Computed values

- surface formed by adsorbing HBr on bare GaAs(110) at an areal density of 4.4 nm⁻², removal of one surface atom as GaBr(g), A = 1.35 nm² per surface cell: HSE06//r²SCAN+rVV10 (remark: not checked against measurements; an upper bound) removal energy at the easiest site found, with any ligands taken from the surface 3.08 eV
- surface formed by adsorbing HBr on bare MgO(100) at an areal density of 11.4 nm⁻², removal of one surface atom as MgBr2(g), A = 1.41 nm² per surface cell: r²SCAN+rVV10 (remark: not checked against measurements; a rebuilt layer, which a real surface needn't reach; an upper bound) removal energy at the easiest site found, with any ligands taken from the surface 2.40 eV
- 4H-SiC(000-1) with each top C singly capped by H, 12.2 H per nm² of which are replaced by Br, removal of one surface atom as SiBr4(g), A = 0.98 nm² per surface cell: r²SCAN+rVV10 (remark: not checked against measurements; a rebuilt layer, which a real surface needn't reach; an upper bound; on the hexagonally stacked one of this polytype's two terraces) removal energy at the easiest site found, with any ligands taken from the surface -0.32 eV
- initially bare hexagonal La2O3(0001) after adsorption of 5.8 HF per nm², removal of one surface atom as H2O(g), A = 1.20 nm² per surface cell: RPBE//r²SCAN+rVV10 (remark: not checked against measurements; a rebuilt layer, which a real surface needn't reach; an upper bound) removal energy at the easiest site found, with any ligands taken from the surface 1.51 eV
- initially clean m-ZrO2(001) after O → 2 F exchange at 2.8 O/nm² (rearranged structure), removal of one surface atom as ZrF4(g), A = 1.07 nm² per surface cell: RPBE//r²SCAN+rVV10 (remark: not checked against measurements; an upper bound) removal energy at the easiest site found, with any ligands taken from the surface 3.47 eV
- AlN(0001) with 0.75 ML F (relative to top-layer Al) and 1.0 HF nm⁻² adsorbed, removal of one surface atom as AlF3(g), A = 1.00 nm² per surface cell: RPBE//r²SCAN+rVV10 (remark: not checked against measurements; a rebuilt layer, which a real surface needn't reach; an upper bound; the polar slab has an unscreened field) removal energy at the easiest site found, with any ligands taken from the surface 4.66 eV
- α-quartz SiO2(0001) with 9.7 F per nm², after replacing 1.4 O per nm² by 2 F each, removal of one surface atom as SiF4(g), 1.44 nm² cell: r²SCAN+rVV10 (remark: not checked against measurements; an upper bound) removal energy at the easiest site found, with any ligands taken from the surface 2.06 eV
- HF adsorbed at 1.0 nm⁻² on fluorinated bixbyite Y2O3(111) bearing 3.1 bridge-bonded F per nm², removal of one surface atom as YF3(g), A = 1.94 nm² per surface cell: rev-vdW-DF2//r²SCAN+rVV10 (remark: not checked against measurements; an upper bound) removal energy at the easiest site found, with any ligands taken from the surface 7.66 eV
- (100) surface of Si0.5Ge0.5, reconstructed p(2×2) with buckled dimers and initially bare, after adsorbing 9.8 Br per square nanometre, removal of one surface atom as SiBr4(g), A = 1.23 nm² per surface cell: r²SCAN+rVV10 (remark: not checked against measurements; a rebuilt layer, which a real surface needn't reach; an upper bound; one random arrangement of the alloy) removal energy at the easiest site found, with any ligands taken from the surface 1.56 eV
- Ge(111), with one Cl on each top Ge atom, after adsorbing 3.2 Cl per nm², removal of one surface atom as GeCl3(g), 1.25 nm² cell: HSE06//r²SCAN+rVV10 (remark: not checked against measurements; a rebuilt layer, which a real surface needn't reach; an upper bound) removal energy at the easiest site found, with any ligands taken from the surface 2.17 eV
- initially unpassivated silicon (111), 2×2 adatom model with rest atoms, after adsorbing 15.6 fluorine atoms per nm², removal of one surface atom as SiF2(g), A = 1.53 nm² per surface cell: r²SCAN+rVV10 (remark: not checked against measurements; a rebuilt layer, which a real surface needn't reach; an upper bound) removal energy at the easiest site found, with any ligands taken from the surface 2.31 eV
- initially clean wurtzite ZnO (10-10) with 3.0 O per nm² replaced by Br at 2 Br per O, removal of one surface atom as ZnBr2(g), A = 1.34 nm² per surface cell: rev-vdW-DF2//r²SCAN+rVV10 (remark: not checked against measurements; a rebuilt layer, which a real surface needn't reach; an upper bound) removal energy at the easiest site found, with any ligands taken from the surface 2.18 eV
- F-adsorbed Nb(110) (θ = 19.6 F/nm², initially adsorbate-free surface), removal of one surface atom as NbF3(g), A = 0.92 nm² per surface cell: rev-vdW-DF2//r²SCAN+rVV10 (remark: not checked against measurements; a rebuilt layer, which a real surface needn't reach; an upper bound) removal energy at the easiest site found, with any ligands taken from the surface 4.05 eV
- clean InP(110) surface after uptake of 10.9 Br atoms/nm², removal of one surface atom as PBr3(g), A = 1.47 nm² per surface cell: r²SCAN+rVV10 (remark: not checked against measurements; a rebuilt layer, which a real surface needn't reach; an upper bound) removal energy at the easiest site found, with any ligands taken from the surface 3.80 eV
- GeO2(110) (rutile, fluorinated, initial terminal F: 5.6 nm⁻², initial bridging F: 5.6 nm⁻², HF adsorbed: 0.9 nm⁻²), removal of one surface atom as GeF4(g), A = 1.07 nm² per surface cell: r²SCAN+rVV10 (remark: not checked against measurements; an upper bound; sensitive to the slab's thickness) removal energy at the easiest site found, with any ligands taken from the surface 3.28 eV
- clean ZrN(100) surface after uptake of 4.8 I atoms/nm², removal of one surface atom as ZrI(g), A = 0.84 nm² per surface cell: RPBE//r²SCAN+rVV10 (remark: not checked against measurements; an upper bound) removal energy at the easiest site found, with any ligands taken from the surface 7.01 eV
- initially clean anatase TiO2(001) after adsorption of 1.6 HF/nm², removal of one surface atom as H2O(g), A = 1.28 nm² per surface cell: rev-vdW-DF2//r²SCAN+rVV10 (remark: not checked against measurements; a rebuilt layer, which a real surface needn't reach; an upper bound; the starting surface has a lower form) removal energy at the easiest site found, with any ligands taken from the surface 2.62 eV
- clean In0.5Ga0.5As(110) surface after uptake of 5.5 Cl atoms/nm², removal of one surface atom as AsCl3(g), A = 1.46 nm² per surface cell: r²SCAN+rVV10 (remark: not checked against measurements; a rebuilt layer, which a real surface needn't reach; an upper bound; the alloy is an ordered stand-in) removal energy at the easiest site found, with any ligands taken from the surface 3.83 eV
- (10-10) surface of GaN, capped with one NH2 per top-layer Ga and one H per top-layer N, after uptake of 2.0 HF per nm², removal of one surface atom as NH3(g), A = 0.99 nm² per surface cell: HSE06//r²SCAN+rVV10 (remark: not checked against measurements; an upper bound) removal energy at the easiest site found, with any ligands taken from the surface 0.32 eV
- initially bare diamond(100), with symmetric dimers (2×1), after adsorbing 11.9 HF per nm², removal of one surface atom as CF2(g), A = 1.01 nm² per surface cell: HSE06//r²SCAN+rVV10 (remark: not checked against measurements; an upper bound; r2SCAN+rVV10's magnetism here may be an artefact) removal energy at the easiest site found, with any ligands taken from the surface 8.46 eV
- initially bare Ag(111), after adsorbing 6.9 F per nm², removal of one surface atom as Ag(g), 0.86 nm² cell: rev-vdW-DF2//r²SCAN+rVV10 (remark: not checked against measurements; an upper bound) removal energy at the easiest site found, with any ligands taken from the surface 2.95 eV
- NiSi(010) (Pnma, b < a and b < c) with 10.6 O atoms per nm² adsorbed on the clean surface, removal of one surface atom as SiO(g), A = 1.13 nm² per surface cell: RPBE//r²SCAN+rVV10 (remark: not checked against measurements; a rebuilt layer, which a real surface needn't reach; an upper bound; the starting surface has a lower form) removal energy at the easiest site found, with any ligands taken from the surface 3.45 eV
- S-adsorbed Rh(111) (θ = 16.1 S/nm², initially adsorbate-free surface), removal of one surface atom as Rh(g), A = 0.75 nm² per surface cell: RPBE//r²SCAN+rVV10 (remark: not checked against measurements; a rebuilt layer, which a real surface needn't reach; an upper bound; r2SCAN+rVV10's magnetism here may be an artefact) removal energy at the easiest site found, with any ligands taken from the surface 5.35 eV
- clean TiN(100) surface after uptake of 1.4 I atoms/nm², removal of one surface atom as TiI(g), A = 0.71 nm² per surface cell: RPBE//r²SCAN+rVV10 (remark: not checked against measurements; an upper bound) removal energy at the easiest site found, with any ligands taken from the surface 7.00 eV
- initially bare tetragonal SrTiO3(001), TiO2-ended, after replacing 0.8 O per nm² by 2 F each, removal of one surface atom as SrF2(g), 1.21 nm² cell: HSE06//r²SCAN+rVV10 (remark: not checked against measurements; an upper bound) removal energy at the easiest site found, with any ligands taken from the surface 4.93 eV
- Cl-adsorbed Ru(10-10) (θ = 17.4 Cl/nm², initially adsorbate-free surface), removal of one surface atom as RuCl4(g), A = 0.92 nm² per surface cell: RPBE//r²SCAN+rVV10 (remark: not checked against measurements; a rebuilt layer, which a real surface needn't reach; an upper bound; its electronic state is in doubt) removal energy at the easiest site found, with any ligands taken from the surface -1.02 eV
- restructured a-InGaZnO4 with OH groups after adsorption of 6.9 HCl molecules per nm², removal of one surface atom as H2O(g), A = 1.16 nm² per surface cell: HSE06//r²SCAN+rVV10 (remark: not checked against measurements; a rebuilt layer, which a real surface needn't reach; an upper bound; one patch of a glass that a learned potential made) removal energy at the easiest site found, with any ligands taken from the surface 0.59 eV
- β-Si3N4(10-10) with 4.5 NH2 and 4.5 NH per nm², after adsorbing 1.5 HCl per nm², removal of one surface atom as NH3(g), 1.32 nm² cell: rev-vdW-DF2//r²SCAN+rVV10 (remark: not checked against measurements; an upper bound) removal energy at the easiest site found, with any ligands taken from the surface 0.86 eV
- Cl-adsorbed Au(100) (θ = 3.0 Cl/nm², initially adsorbate-free surface), removal of one surface atom as Au(g), A = 1.34 nm² per surface cell: RPBE//r²SCAN+rVV10 (remark: not checked against measurements; an upper bound) removal energy at the easiest site found, with any ligands taken from the surface 2.56 eV
- SnO2(110) (rutile), originally bare, carrying 4.7 adsorbed H per nm², removal of one surface atom as H2O(g), A = 1.29 nm² per surface cell: HSE06//r²SCAN+rVV10 (remark: not checked against measurements; a rebuilt layer, which a real surface needn't reach; an upper bound; electrons probably enter the slab's conduction band, so it's sensitive to the cell and method; its electronic state is in doubt; sensitive to the slab's thickness) removal energy at the easiest site found, with any ligands taken from the surface 1.25 eV
- initially bare Pd(111), after adsorbing 15.3 F per nm², removal of one surface atom as Pd(g), 0.79 nm² cell: rev-vdW-DF2//r²SCAN+rVV10 (remark: not checked against measurements; a rebuilt layer, which a real surface needn't reach; an upper bound; its electronic state is in doubt; r2SCAN+rVV10's magnetism here may be an artefact) removal energy at the easiest site found, with any ligands taken from the surface 4.16 eV
- surface formed by adsorbing HCl on bare Cu2O(111) at an areal density of 2.4 nm⁻², removal of one surface atom as CuCl(g), A = 1.24 nm² per surface cell: rev-vdW-DF2//r²SCAN+rVV10 (remark: not checked against measurements; a rebuilt layer, which a real surface needn't reach; an upper bound) removal energy at the easiest site found, with any ligands taken from the surface 3.11 eV